{"formula": "K₂Hf₆N₃S₆", "sg": "P-31m", "xc": "r²SCAN", "bulk modulus K [GPa]": 82}
{"formula": "Ta₁₆Au₃C₈Sb₃", "sg": "Imm2", "xc": "r²SCAN", "density ρ [g/cm³]": 14.46, "decomposition energy ΔEd (compound minus competing phases) [meV per atom]": 42, "cohesion energy [eV atom⁻¹]": 7.40, "DOS at EF [per eV per atom]": 0.31}
{"formula": "CaCu₂O₄", "sg": "Ccce", "xc": "r²SCAN, with faces that a learned potential relaxed and DFT didn't", "E_f (5 nm NP, from slabs relaxed by MLIP, not DFT) [eV atom⁻¹]": -1.336}
{"formula": "La2Se3", "sg": "Pnma", "xc": "r²SCAN+rVV10", "net magnetic moment μ [μB per atom]": 0.00}